Computed values

SCAN predicts that a neutral Al vacancy (4-fold site) in Al2CS (Cm) (under -1.6% of biaxial strain in the (11-20) plane (on the ordered crystal's own axes), 32-atom cell, from the pure elements) (remark: doubtful: it includes the strain energy of another functional's geometry) has a formation energy of 3.82 eV.